First-principles data

Formula  Space group  System  Theory  Remark  Net spin on the atom (in its Voronoi cell) [electrons]
polar orthorhombic hafnium oxide  #29  lanthanum–tantalum complex (La_Hf–Ta_Hf), charge +1, spin 1/2, about C1 symmetry, nucleus: Hf with 7 O at 2.03 to 2.28 Å, 4.0 Å from the atom with the most spin  DD-PBE0 on HSE06 geometries  a lower, rearranged state exists; the electron may be partly the host's own  0.007